First-principles data

[r2SCAN+rVV10] silver (100)/hexagonal niobium nitride (10-10) interface: work of separation (WoS) = 1.86 J m-2, shortest nearest-neighbor distance across the interface = 2.26 Å, contact potential across the interface = -1.36 eV
[r2SCAN+rVV10] SrNiF6 (11-20)/tin selenide (100) [Pnma] interface: work of separation (WoS) = 1.03 J m-2, shortest nearest-neighbor distance across the interface = 2.02 Å, interface dipole potential step ΔV = 2.69 eV
[r²SCAN] ZnCr5Se8 [F-43m]: volume per atom = 21 A^3/atom
[DFT-LDA] TmNi2OsBe2 [Cmmm]: crystal density = 11.35 g/cm^3, energy above the convex hull of competing phases = 50 meV/atom, N(EF) = 0.66 per eV per atom
[r2SCANh] Rb2K2Ge8Si [I4mm]: volume per atom = 32 A^3/atom
[r2SCAN+rVV10 with HSE06 band edges] palladium(II) selenide (001)/aluminum niobate (001): valence-band offset (PdSe minus AlNbO4) = 3.29 eV, conduction-band offset (PdSe minus AlNbO4) = -0.917 eV
[r²SCAN] (1 1 0)-oriented PdInSn surface [Fmmm]: surface energy per unit area = 0.7 J m-2
[r2SCAN+rVV10 with HSE06 band edges] P-3m1 MgBe2N2(10-11) on F-43m GaAs(100): valence-band offset (MgBe2N2 minus GaAs) = -1.18 eV, conduction-band offset (MgBe2N2 minus GaAs) = 2.94 eV